Computed values

compound & space group & case & theory & remark & result \\
\hline
AgAu₂VSe₄ & P4̄2m & - & hybrid DFT (HSE06) & - & formation energy -0.4 eV/atom \\
Ca3CrN3 & Cmcm & (001) surface, 7.5 Å film & DFT (r2SCAN) & - & electron affinity (EA) 2.7 eV \\
Ca₄Pd₂Au (101̄1) surface & R3̄m & 12.7 Å film & DFT (r2SCAN) & - & avg. NN distance r_NN 2.922 Å; slab thickness between the outermost nuclei 11.76 Å; minimum interatomic distance 2.786 Å \\
NaSnBr3 & Cmc21 & - & rVV10 & without LO-TO splitting & maximum zone-center phonon frequency (no LO-TO splitting) 181 cm-1 \\
Zr2Pd2Cu2GaAl & P-4m2 & neutral Pd-on-Al antisite, 32-atom cell, from the pure elements & DFT (r2SCAN) & - & formation enthalpy 0.7 eV \\
La₄IrSe₂S & P2/m & neutral Se antisite on the S site, 32-atom cell & hybrid DFT (HSE06) & - & density of electronic states g(E) within roughly 0.4 eV on either side of the Fermi level 0.494 states/eV per atom \\
In2Ga2SSe3 & Pm & sheet, 2 layers & HSEsol & doubtful & IP 6.3 eV \\
ordered In₀.₈Ga₀.₂As & I4/m & - & DFT (PBEsol) & - & density of electronic states g(E) within roughly 0.4 eV on either side of the Fermi level 0.505 states/eV per atom \\
triiron aluminide & Fm3̄m & Nb-on-Fe substitution (next to 4 Al and 4 Fe), 1 in 24 & DFT (r2SCAN) & - & density of electronic states g(E) within roughly 0.4 eV on either side of the Fermi level 0.734 states/eV per atom; spin polarisation near the Fermi level -52.21 %; net spin magnetic moment per cell 52.62 μB; largest local magnetic moment (spin contribution) 2.581 μB \\
Zr₂VSe₆ & - & neutral vanadium antisite on the Zr site in a sheet, 36-atom cell & DFT (PBEsol) & - & vacuum work function 5.5 eV \\
CaTi₂O₄ & Cmcm & Sn-on-Ti substitution, 1 in 12 & DFT (PBEsol) & - & density of electronic states g(E) within roughly 0.4 eV on either side of the Fermi level 0.408 states/eV per atom \\
NbMoW₂ & Imm2 & - & hybrid DFT (HSE06) & - & cell volume per atom 16 Å³/atom \\
TlCdInBr₆ & P312 & - & PET-OMAD-S (machine-learned potential) & - & bulk modulus 17 GPa \\
molybdenum dioxydichloride & Cc & 2D form, 2 layers & DFT-LDA & - & calculated smallest direct gap 2.058 eV \\
trilithium tantalate & Pmn2₁ & - & DFT (PBEsol) & - & ρ_calc 4.956 g cm⁻³; avg. NN distance r_NN 1.896 Å; a-axis lattice constant 6.559 Å; b-axis lattice constant 5.652 Å; mean Ta–neighbor distance (4 nearest neighbors) 1.864 Å \\
CoAl₃ & P1̄ & neutral Al-site vacancy (site 5 of 7), 32-atom cell & hybrid DFT (HSE06) & - & density of electronic states g(E) within roughly 0.4 eV on either side of the Fermi level 0.269 states/eV per atom \\
ordered Si₀.₅Ge₀.₅ (100) surface & C2 & 3.5 Å film, hydrogen-capped & hybrid DFT (HSE06) & - & calculated smallest direct gap 4.595 eV \\
Pd₂Ag₇ & P3̄1m & In-on-Ag substitution (next to 10 Ag and 2 Pd), 1 in 21 & hybrid DFT (HSE06) & doubtful & density of electronic states g(E) within roughly 0.4 eV on either side of the Fermi level 0.314 states/eV per atom \\
Sr2ScNbO6 & C2/m & neutral O interstitial, 30-atom cell, from the pure elements & vdW-DF-C09 & doubtful: it includes the strain energy of another functional's geometry & formation enthalpy 0.5 eV \\
Pt₅Ni₄ & - & (001) surface slab, about 8 Å thick ({210} on the underlying cubic axes), with Ir for the outermost Ni & DFT (PBEsol) & - & calculated energy gap 0.0 eV \\
Sn₄S₆SeTe & Cm & - & hybrid DFT (HSE06) & - & calculated largest energy gap near the Fermi level 0.992 eV; calculated energy gap between occupied and unoccupied states 0.992 eV \\
KSnFBr₂ & P2₁/m & - & SCAN & - & harmonic average of the effective mass of holes over crystal directions 1.054 m0 \\
Cd₃Hg₂ZnTe₆ & P1 & P-on-Te substitution (site 6 of 6), 1 in 18 & hybrid DFT (HSE06) & - & calculated largest energy gap near the Fermi level 0.944 eV; calculated energy gap between occupied and unoccupied states 0.000 eV \\
Ta₃W₃C₂N₄ & P3m1 & - & r2SCAN+SOC & - & density of electronic states g(E) within roughly 0.4 eV on either side of the Fermi level 0.166 states/eV per atom \\